Formula & Symmetry & Case & Method & Result \\
\hline
orthorhombic titanium monosilicide (TiSi) & Pnma & interstitial Mg diffusion, lattice constants b < c < a & r2SCAN & Bader charge of Mg in the lowest-energy configuration 1.44 e; magnetic moment of Mg in the lowest-energy state 0 μB; relaxation volume Ω$_{rel}$ of the lowest-energy state 24.9 Å³; minimum Mg-Si distance in the ground state 2.37 Å; minimum Mg-Ti distance in the ground state 2.62 Å \\
ZrB2 & P6/mmm & Mg on Zr's site & r2SCAN & Bader charge on Mg 1.69 e; Mg site moment, m(Mg) 0 μB; V$_{rel}$ -1.8 Å³; shortest Mg-B interatomic distance 2.53 Å; shortest Mg-Zr interatomic distance 3.15 Å \\